DFT results

According to r2SCAN + Boltzmann transport with a constant mean free path, BaOs2P2 in No. 139 (after r2SCAN structural relaxation) (remark: this method missed its lab check; so anisotropic that a polycrystal's value can lie far from the mean) has an ordinary Hall coefficient for B ∥ a and ω_cτ ≪ 1 at 295 K (R_H < 0 for electrons) of 3.47 ×10⁻¹⁰ m³/C, a low-field ordinary Hall coefficient R_H at 295 K for B ∥ c of -0.662 ×10⁻¹⁰ m³/C and a 295 K ordinary Hall coeff. (low field, avg. over directions, − for electrons, + for holes) of 2.09 ×10⁻¹⁰ m³/C.
According to r2SCAN + Boltzmann transport with a constant mean free path, alpha-gold monoselenide (r2SCAN-relaxed structure, b < c < a) (remark: this method missed its lab check; without dispersion, so weakly bound layers or chains may lie too far apart; a component's sign depends on the scattering that is assumed; the bands' parts of the mean Hall coefficient nearly cancel, so unequal scattering could change even its sign; so anisotropic that a polycrystal's value can lie far from the mean; numerically unsure, as it hardly conducts in one direction) has a 295 K ordinary Hall coeff. (low field, avg. over directions, − for electrons, + for holes) of -9.98 ×10⁻¹⁰ m³/C.
At the r2SCAN + spin-orbit coupling + Boltzmann transport with a constant mean free path level, Ca2AgSi3 in No. 69 (r2SCAN-relaxed structure, a < b < c) (remark: the same calculation in r2SCAN missed its lab check; the mean Hall coefficient's sign depends on the scattering that is assumed; so anisotropic that a polycrystal's value can lie far from the mean) shows an ordinary Hall coefficient for B ∥ a and ω_cτ ≪ 1 at 295 K (R_H < 0 for electrons) of -2.19 ×10⁻¹⁰ m³/C, a low-field ordinary Hall constant at 295 K for a field applied along the b direction (positive if hole-like) of -16.7 ×10⁻¹⁰ m³/C, a low-field ordinary Hall coefficient R_H at 295 K for B ∥ c of 13.6 ×10⁻¹⁰ m³/C and a 295 K ordinary Hall coeff. (low field, avg. over directions, − for electrons, + for holes) of -1.77 ×10⁻¹⁰ m³/C.
At the LAK + Boltzmann transport with a constant mean free path level, hcp magnesium metal in No. 194 (after r2SCAN structural relaxation) (remark: the same calculation in r2SCAN missed its lab check; a component's sign depends on the scattering that is assumed) shows an ordinary Hall coefficient for B ∥ a and ω_cτ ≪ 1 at 295 K (R_H < 0 for electrons) of -0.023 ×10⁻¹⁰ m³/C, a low-field ordinary Hall coefficient R_H at 295 K for B ∥ c of 0.384 ×10⁻¹⁰ m³/C and a 295 K ordinary Hall coeff. (low field, avg. over directions, − for electrons, + for holes) of 0.113 ×10⁻¹⁰ m³/C.
At the r2SCAN + Boltzmann transport with a constant relaxation time level, ScSn2 in No. 141 (after r2SCAN structural relaxation) (remark: this method missed its lab check on Hall coefficients for a constant mean free path; so anisotropic that a polycrystal's value can lie far from the mean) shows an ordinary Hall coefficient for B ∥ a and ω_cτ ≪ 1 at 295 K (R_H < 0 for electrons) of -2.87 ×10⁻¹⁰ m³/C, a low-field ordinary Hall coefficient R_H at 295 K for B ∥ c of -0.721 ×10⁻¹⁰ m³/C and a 295 K ordinary Hall coeff. (low field, avg. over directions, − for electrons, + for holes) of -2.15 ×10⁻¹⁰ m³/C.
According to PBEsol + Boltzmann transport with a constant mean free path, Hg2Cd in No. 139 (after r2SCAN structural relaxation) (remark: the same calculation in r2SCAN missed its lab check; the lattice has imaginary phonons at 295 K in one or more functionals; the mean Hall coefficient's sign depends on the scattering that is assumed) has an ordinary Hall coefficient for B ∥ a and ω_cτ ≪ 1 at 295 K (R_H < 0 for electrons) of 0.442 ×10⁻¹⁰ m³/C, a low-field ordinary Hall coefficient R_H at 295 K for B ∥ c of 0.259 ×10⁻¹⁰ m³/C and a 295 K ordinary Hall coeff. (low field, avg. over directions, − for electrons, + for holes) of 0.381 ×10⁻¹⁰ m³/C.
At the LAK + Boltzmann transport with a constant mean free path level, dizirconium silicide in No. 140 (after r2SCAN structural relaxation) (remark: the same calculation in r2SCAN missed its lab check; a component's sign depends on the scattering that is assumed; so anisotropic that a polycrystal's value can lie far from the mean) shows an ordinary Hall coefficient for B ∥ a and ω_cτ ≪ 1 at 295 K (R_H < 0 for electrons) of -0.255 ×10⁻¹⁰ m³/C, a low-field ordinary Hall coefficient R_H at 295 K for B ∥ c of 9.60 ×10⁻¹⁰ m³/C and a 295 K ordinary Hall coeff. (low field, avg. over directions, − for electrons, + for holes) of 3.03 ×10⁻¹⁰ m³/C.
At the HSE06 + Boltzmann transport with a constant relaxation time level, NbPd2 in No. 71 (r2SCAN-relaxed structure, a < b < c) (remark: the same calculation in r2SCAN missed its lab check on Hall coefficients for a constant mean free path; the mean Hall coefficient's sign depends on the scattering that is assumed; so anisotropic that a polycrystal's value can lie far from the mean) shows an ordinary Hall coefficient for B ∥ a and ω_cτ ≪ 1 at 295 K (R_H < 0 for electrons) of -0.244 ×10⁻¹⁰ m³/C, a low-field ordinary Hall constant at 295 K for a field applied along the b direction (positive if hole-like) of -1.38 ×10⁻¹⁰ m³/C, a low-field ordinary Hall coefficient R_H at 295 K for B ∥ c of 0.489 ×10⁻¹⁰ m³/C and a 295 K ordinary Hall coeff. (low field, avg. over directions, − for electrons, + for holes) of -0.377 ×10⁻¹⁰ m³/C.
According to PBEsol + Boltzmann transport with a constant mean free path, B2 TiRu (after r2SCAN structural relaxation) (remark: the same calculation in r2SCAN missed its lab check) has a weak-field ordinary Hall coefficient at 295 K of 1.98 ×10⁻¹⁰ m³/C.
At the PBEsol + Boltzmann transport with a constant relaxation time level, BaSn3 in No. 194 (after r2SCAN structural relaxation) (remark: the same calculation in r2SCAN missed its lab check on Hall coefficients for a constant mean free path; so anisotropic that a polycrystal's value can lie far from the mean) shows an ordinary Hall coefficient for B ∥ a and ω_cτ ≪ 1 at 295 K (R_H < 0 for electrons) of -0.091 ×10⁻¹⁰ m³/C, a low-field ordinary Hall coefficient R_H at 295 K for B ∥ c of -26.5 ×10⁻¹⁰ m³/C and a 295 K ordinary Hall coeff. (low field, avg. over directions, − for electrons, + for holes) of -8.90 ×10⁻¹⁰ m³/C.
At the LAK + Boltzmann transport with a constant relaxation time level, BaAl2 in Fd-3m (r2SCAN structure) (remark: the same calculation in r2SCAN missed its lab check on Hall coefficients for a constant mean free path; the mean Hall coefficient's sign depends on the scattering that is assumed) shows a weak-field ordinary Hall coefficient at 295 K of -0.265 ×10⁻¹⁰ m³/C.
According to HSE06 + Boltzmann transport with a constant mean free path, CaRh2Si2 in No. 139 (after r2SCAN structural relaxation) (remark: the same calculation in r2SCAN missed its lab check; the mean Hall coefficient's sign depends on the scattering that is assumed) has an ordinary Hall coefficient for B ∥ a and ω_cτ ≪ 1 at 295 K (R_H < 0 for electrons) of 1.95 ×10⁻¹⁰ m³/C, a low-field ordinary Hall coefficient R_H at 295 K for B ∥ c of -2.38 ×10⁻¹⁰ m³/C and a 295 K ordinary Hall coeff. (low field, avg. over directions, − for electrons, + for holes) of 0.510 ×10⁻¹⁰ m³/C.
According to r2SCAN + Boltzmann transport with a constant mean free path, Sc4Ir7Ge6 in No. 229 (after r2SCAN structural relaxation) (remark: this method missed its lab check; the bands' parts of the mean Hall coefficient nearly cancel, so unequal scattering could change even its sign) has a weak-field ordinary Hall coefficient at 295 K of -0.654 ×10⁻¹⁰ m³/C.
According to HSE06 + Boltzmann transport with a constant mean free path, LaIr3Ge2 in No. 191 (after r2SCAN structural relaxation) (remark: the same calculation in r2SCAN missed its lab check; so anisotropic that a polycrystal's value can lie far from the mean) has an ordinary Hall coefficient for B ∥ a and ω_cτ ≪ 1 at 295 K (R_H < 0 for electrons) of 1.08 ×10⁻¹⁰ m³/C, a low-field ordinary Hall coefficient R_H at 295 K for B ∥ c of -10.7 ×10⁻¹⁰ m³/C and a 295 K ordinary Hall coeff. (low field, avg. over directions, − for electrons, + for holes) of -2.85 ×10⁻¹⁰ m³/C.
According to LAK + Boltzmann transport with a constant mean free path, MgNi2P in No. 62 (structure relaxed with r2SCAN, axes chosen so that a > b > c) (remark: the same calculation in r2SCAN missed its lab check; a component's sign depends on the scattering that is assumed; so anisotropic that a polycrystal's value can lie far from the mean) has an ordinary Hall coefficient for B ∥ a and ω_cτ ≪ 1 at 295 K (R_H < 0 for electrons) of 0.949 ×10⁻¹⁰ m³/C, a low-field ordinary Hall constant at 295 K for a field applied along the b direction (positive if hole-like) of 2.49 ×10⁻¹⁰ m³/C, a low-field ordinary Hall coefficient R_H at 295 K for B ∥ c of -3.50 ×10⁻¹⁰ m³/C and a 295 K ordinary Hall coeff. (low field, avg. over directions, − for electrons, + for holes) of -0.018 ×10⁻¹⁰ m³/C.
At the PBEsol + Boltzmann transport with a constant mean free path level, SrSn3 in No. 166 (after r2SCAN structural relaxation) (remark: the same calculation in r2SCAN missed its lab check) shows an ordinary Hall coefficient for B ∥ a and ω_cτ ≪ 1 at 295 K (R_H < 0 for electrons) of 4.83 ×10⁻¹⁰ m³/C, a low-field ordinary Hall coefficient R_H at 295 K for B ∥ c of 7.42 ×10⁻¹⁰ m³/C and a 295 K ordinary Hall coeff. (low field, avg. over directions, − for electrons, + for holes) of 5.69 ×10⁻¹⁰ m³/C.
At the r2SCAN + Boltzmann transport with electron-phonon scattering level, HfAuGa in No. 187 (remark: this method missed its lab check on Hall coefficients for a constant mean free path) shows an ordinary Hall coefficient for B ∥ a and ω_cτ ≪ 1 at 295 K (R_H < 0 for electrons) of 32.5 ×10⁻¹⁰ m³/C, a low-field ordinary Hall coefficient R_H at 295 K for B ∥ c of 53.3 ×10⁻¹⁰ m³/C, a 295 K ordinary Hall coeff. (low field, avg. over directions, − for electrons, + for holes) of 39.5 ×10⁻¹⁰ m³/C and a lattice-scattering-limited Hall mobility at 295 K based on averages over directions of 74 cm²/(V s).
At the r2SCAN + Boltzmann transport with a constant relaxation time level, CsCl-type TiRe (after r2SCAN structural relaxation) (remark: this method missed its lab check on Hall coefficients for a constant mean free path) shows a weak-field ordinary Hall coefficient at 295 K of 1.31 ×10⁻¹⁰ m³/C.
At the HSE06 + Boltzmann transport with a constant mean free path level, Ta3S2 in No. 39 (r2SCAN-relaxed structure, c < a < b) (remark: the same calculation in r2SCAN missed its lab check; its Fermi surface is small, so slight doping could change this greatly; it may really have a gap in this method; so anisotropic that a polycrystal's value can lie far from the mean) shows an ordinary Hall coefficient for B ∥ a and ω_cτ ≪ 1 at 295 K (R_H < 0 for electrons) of 725 ×10⁻¹⁰ m³/C, a low-field ordinary Hall constant at 295 K for a field applied along the b direction (positive if hole-like) of 72.7 ×10⁻¹⁰ m³/C, a low-field ordinary Hall coefficient R_H at 295 K for B ∥ c of -323 ×10⁻¹⁰ m³/C and a 295 K ordinary Hall coeff. (low field, avg. over directions, − for electrons, + for holes) of 158 ×10⁻¹⁰ m³/C.
At the r2SCAN + Boltzmann transport with a constant mean free path level, CaC2-type lanthanum carbide (after r2SCAN structural relaxation) (remark: this method missed its lab check) shows an ordinary Hall coefficient for B ∥ a and ω_cτ ≪ 1 at 295 K (R_H < 0 for electrons) of -2.71 ×10⁻¹⁰ m³/C, a low-field ordinary Hall coefficient R_H at 295 K for B ∥ c of -2.80 ×10⁻¹⁰ m³/C and a 295 K ordinary Hall coeff. (low field, avg. over directions, − for electrons, + for holes) of -2.74 ×10⁻¹⁰ m³/C.
At the PBEsol + Boltzmann transport with a constant relaxation time level, trinickel carbide in No. 167 (after r2SCAN structural relaxation) (remark: the same calculation in r2SCAN missed its lab check on Hall coefficients for a constant mean free path) shows an ordinary Hall coefficient for B ∥ a and ω_cτ ≪ 1 at 295 K (R_H < 0 for electrons) of -1.20 ×10⁻¹⁰ m³/C, a low-field ordinary Hall coefficient R_H at 295 K for B ∥ c of 1.54 ×10⁻¹⁰ m³/C and a 295 K ordinary Hall coeff. (low field, avg. over directions, − for electrons, + for holes) of -0.282 ×10⁻¹⁰ m³/C.
According to LAK + Boltzmann transport with a constant relaxation time, LuAuIn in No. 189 (after r2SCAN structural relaxation) (remark: the same calculation in r2SCAN missed its lab check on Hall coefficients for a constant mean free path; so anisotropic that a polycrystal's value can lie far from the mean) has an ordinary Hall coefficient for B ∥ a and ω_cτ ≪ 1 at 295 K (R_H < 0 for electrons) of 2.89 ×10⁻¹⁰ m³/C, a low-field ordinary Hall coefficient R_H at 295 K for B ∥ c of 78.1 ×10⁻¹⁰ m³/C and a 295 K ordinary Hall coeff. (low field, avg. over directions, − for electrons, + for holes) of 28.0 ×10⁻¹⁰ m³/C.
At the HSE06 + Boltzmann transport with a constant relaxation time level, LaFe4P12 in Im-3 (r2SCAN structure) (remark: the same calculation in r2SCAN missed its lab check on Hall coefficients for a constant mean free path) shows a weak-field ordinary Hall coefficient at 295 K of 1.35 ×10⁻¹⁰ m³/C.
According to r2SCAN + spin-orbit coupling + Boltzmann transport with a constant relaxation time, SrSn4 in No. 63 (DFT-r2SCAN optimised structure, a_0 < c_0 < b_0) (remark: the same calculation in r2SCAN missed its lab check on Hall coefficients for a constant mean free path) has an ordinary Hall coefficient for B ∥ a and ω_cτ ≪ 1 at 295 K (R_H < 0 for electrons) of 0.457 ×10⁻¹⁰ m³/C, a low-field ordinary Hall constant at 295 K for a field applied along the b direction (positive if hole-like) of 1.52 ×10⁻¹⁰ m³/C, a low-field ordinary Hall coefficient R_H at 295 K for B ∥ c of -1.22 ×10⁻¹⁰ m³/C and a 295 K ordinary Hall coeff. (low field, avg. over directions, − for electrons, + for holes) of 0.252 ×10⁻¹⁰ m³/C.
At the PBEsol + Boltzmann transport with a constant mean free path level, NaAlGe in No. 129 (after r2SCAN structural relaxation) (remark: the same calculation in r2SCAN missed its lab check; so anisotropic that a polycrystal's value can lie far from the mean) shows an ordinary Hall coefficient for B ∥ a and ω_cτ ≪ 1 at 295 K (R_H < 0 for electrons) of 106 ×10⁻¹⁰ m³/C, a low-field ordinary Hall coefficient R_H at 295 K for B ∥ c of 6.12 ×10⁻¹⁰ m³/C and a 295 K ordinary Hall coeff. (low field, avg. over directions, − for electrons, + for holes) of 73.0 ×10⁻¹⁰ m³/C.
According to HSE06 + Boltzmann transport with a constant relaxation time, Li2AuGa in No. 216 (after r2SCAN structural relaxation) (remark: the same calculation in r2SCAN missed its lab check on Hall coefficients for a constant mean free path) has a weak-field ordinary Hall coefficient at 295 K of 1.02 ×10⁻¹⁰ m³/C.
At the HSE06 + Boltzmann transport with a constant relaxation time level, Cs4Au7Sn2 in R-3m (r2SCAN structure) (remark: the same calculation in r2SCAN missed its lab check on Hall coefficients for a constant mean free path; a component's sign depends on the scattering that is assumed) shows an ordinary Hall coefficient for B ∥ a and ω_cτ ≪ 1 at 295 K (R_H < 0 for electrons) of -2.10 ×10⁻¹⁰ m³/C, a low-field ordinary Hall coefficient R_H at 295 K for B ∥ c of -28.9 ×10⁻¹⁰ m³/C and a 295 K ordinary Hall coeff. (low field, avg. over directions, − for electrons, + for holes) of -11.0 ×10⁻¹⁰ m³/C.
According to r2SCAN + spin-orbit coupling + Boltzmann transport with a constant mean free path, LaPd5 in No. 191 (after r2SCAN structural relaxation) (remark: the same calculation in r2SCAN missed its lab check) has an ordinary Hall coefficient for B ∥ a and ω_cτ ≪ 1 at 295 K (R_H < 0 for electrons) of 2.25 ×10⁻¹⁰ m³/C, a low-field ordinary Hall coefficient R_H at 295 K for B ∥ c of 3.33 ×10⁻¹⁰ m³/C and a 295 K ordinary Hall coeff. (low field, avg. over directions, − for electrons, + for holes) of 2.61 ×10⁻¹⁰ m³/C.
At the r2SCAN + Boltzmann transport with a constant relaxation time level, Ca2Cu in No. 62 (r2SCAN cell and atomic positions, with c > a > b) (remark: this method missed its lab check on Hall coefficients for a constant mean free path; without dispersion, so weakly bound layers or chains may lie too far apart) shows an ordinary Hall coefficient for B ∥ a and ω_cτ ≪ 1 at 295 K (R_H < 0 for electrons) of -1.32 ×10⁻¹⁰ m³/C, a low-field ordinary Hall constant at 295 K for a field applied along the b direction (positive if hole-like) of 0.805 ×10⁻¹⁰ m³/C, a low-field ordinary Hall coefficient R_H at 295 K for B ∥ c of 1.39 ×10⁻¹⁰ m³/C and a 295 K ordinary Hall coeff. (low field, avg. over directions, − for electrons, + for holes) of 0.293 ×10⁻¹⁰ m³/C.
According to LAK + Boltzmann transport with a constant mean free path, TlSr2CaCu2O7 in No. 123 (after r2SCAN structural relaxation) (remark: the same calculation in r2SCAN missed its lab check; a component's sign depends on the scattering that is assumed; so anisotropic that a polycrystal's value can lie far from the mean; numerically unsure, as it hardly conducts in one direction) has an ordinary Hall coefficient for B ∥ a and ω_cτ ≪ 1 at 295 K (R_H < 0 for electrons) of -15.2 ×10⁻¹⁰ m³/C, a low-field ordinary Hall coefficient R_H at 295 K for B ∥ c of -0.585 ×10⁻¹⁰ m³/C and a 295 K ordinary Hall coeff. (low field, avg. over directions, − for electrons, + for holes) of -10.3 ×10⁻¹⁰ m³/C.
At the r2SCAN + spin-orbit coupling + Boltzmann transport with a constant mean free path level, α-ThSi2-type lanthanum disilicide (after r2SCAN structural relaxation) (remark: the same calculation in r2SCAN missed its lab check) shows an ordinary Hall coefficient for B ∥ a and ω_cτ ≪ 1 at 295 K (R_H < 0 for electrons) of -3.19 ×10⁻¹⁰ m³/C, a low-field ordinary Hall coefficient R_H at 295 K for B ∥ c of 2.06 ×10⁻¹⁰ m³/C and a 295 K ordinary Hall coeff. (low field, avg. over directions, − for electrons, + for holes) of -1.44 ×10⁻¹⁰ m³/C.
According to r2SCAN + Boltzmann transport with electron-phonon scattering, Al in Fm-3m (remark: this method missed its lab check on Hall coefficients for a constant mean free path) has a weak-field ordinary Hall coefficient at 295 K of -0.113 ×10⁻¹⁰ m³/C and a Hall mobility limited by electron-phonon scattering at T = 295 K of 5.3 cm²/(V s).